DFT results

r2SCAN+SOC predicts that cubic TaZn$_2$ in Fd$\bar{3}$m (ε_[111] = +1%, uniaxial) has a volume of 14.6 Å³ per atom.